## TiCu2Ga [F-43m]
DFT-PBEsol results
bulk modulus B: 145 GPa

## TiMoS4 [R3m]
rev-vdW-DF2 results
density of states within about 0.2 eV of the Fermi energy: 0.310 states/eV per atom